Computed values

According to revTPSS, SrSn2TeS2 [C2] (remark: doubtful: it includes the strain energy of another functional's geometry) has an alloy formation enthalpy from the Immm parent compounds SrSn2Te3 and SrSn2S3 of 35.04 meV atom⁻¹.
According to DFT-r2SCAN, ordered Ta0.5Nb2.5N5 [Cm] has a conduction-band effective mass of 0.45 m_0.
At the DFT-HSE06 level, CrPt2Pd [P4/mmm] shows a mean atomic volume of 14.9 Å3/atom.
According to mBEEF, Ba2MgAu [Amm2] has a heat of formation of -0.45 eV/atom.
At the PET-OMAD-S (machine-learned potential) level, HfNb3Mo2N6 [P3m1] (remark: without LO-TO splitting) shows a highest Γ-point phonon frequency of 650 cm^-1.
According to DFT-PBEsol, TaW2Ti2 [I4/mmm] (on the lattice of TaW2Mo2) has a ρλ along the c-axis of 11.10 10⁻¹⁶ Ω m².
According to SevenNet-0 (machine-learned potential), PdCo2Sn4 [R-3m] (remark: without LO-TO splitting) has a highest Γ-point phonon frequency of 198 cm^-1.
According to DFT-PBEsol, BaY2O4 [Fd-3m] has a compression modulus of 113 GPa.
At the rVV10 level, Nb3MoS8 [R3m] (under biaxial strain of -3% in the (0001) plane) shows a lattice parameter a of 6.480 Å, a length of lattice vector c of 18.44 Å, a volumetric mass density of 4.688 g/cm^3, an average nearest-neighbor distance of 2.451 Å, a shortest bond length from Nb to its first coordination sphere of 2.462 Å and a first-shell Nb bond distance (max.) of 2.479 Å.
According to MACE-MPA-0 (machine-learned potential), Rb2AcBiS4 [P2/m] (pressurized to 4 GPa) has a mean atomic volume of 28.7 Å3/atom.
According to DFT (LDA), Pt6CdAg3 [Pm] (+2.25% biaxial strain in the (010) plane, other dimensions held) has an average DOS within approximately ±0.2 eV of the Fermi level of 0.691 states/eV per atom.
According to PBEsol+D3(BJ), BaHgSbH [P4/nmm] (remark: doubtful: it includes the strain energy of another functional's geometry) has a heat of formation of -0.58 eV/atom.